Crystal  Case  Functional  Remark  ¹¹⁵In NQCC (C_Q) [MHz]
amorphous InGaZnO₄ with a low mass density of 5.24 g cm⁻³  In atom (bonded to 6 O; 2.55 Å from the defect) at an O vacancy holding two H (charge +2; as one H on metal and a hydroxyl; the missing O was bonded to 1 In, 1 Ga and 1 Zn; nearest metals Ga at 1.6 Å, Zn at 2.0 Å, Zn at 3.0 Å, In at 3.0 Å and In at 3.6 Å)  LAK on r²SCAN geometries  such values missed their lab check, which had only other elements; a learned potential made the glass  -237